compound & system & method & remark & Hf 4f7/2 core-level binding energy (CLBE, from the surface's pre-adsorption vacuum level, aligned to one measured peak) [eV] \\
\hline
hydroxylated m-HfO₂(1̄11) with terminal and bridging OH coverages of 2.3 and 2.3 nm⁻² & surface Hf atom (bonded to 6 O, and to Cl of the adsorbate; 1.8 Å below the adsorbate-free surface's top heavy atom; one of 3 alike) beside reacted ZrCl4 (split into Cl3Zr (on Hf and O) and Cl (on Hf)), 0.76 nm⁻² coverage & r2SCAN ΔSCF on r2SCAN+rVV10 geometries & its lab check passed, but had no case like this; its calibration, in a metal, may not carry over; other products may be lower; less sure for a transition metal in a compound & 21.42 \\
amorphous SiO₂ surface at a coverage of 4.1 OH per nm² & Hf atom (in Cl2Hf; bonded to 2 Cl, and to 2 O of the surface) of the adsorbed product of the step O-H* + O-HfCl3* → (O)2HfCl2* + HCl (earlier: HfCl4 binds at O-H and loses Cl as HCl), 0.69 nm⁻² coverage & HSE06 ΔSCF on r2SCAN+rVV10 geometries & its lab check passed, but had no case like this; one small patch, and a learned potential made the glass; the surface is metastable, as it has a lower form; its calibration, in a metal, may not carry over; the product may have lower forms; less sure for a transition metal in a compound & 23.34 \\